{"formula": "zincblende silicon carbide", "case": "nearest-neighbor Va_Si–N_C pair, 3C polytype, charge -1, spin 1, about C3v symmetry, nucleus: C with 4 Si at 1.88 to 1.91 Å, 2.97 Å from the atom with the most spin, mean of 6 alike", "xc": "DD-PBE0 on HSE06 geometries", "isotropic ¹³C hyperfine coupling a [MHz]": 6.57, "axial ¹³C hyperfine coupling b (A∥ = a + 2b) [MHz]": 1.72, "net spin on the atom (in its Voronoi cell) [electrons]": 0.031}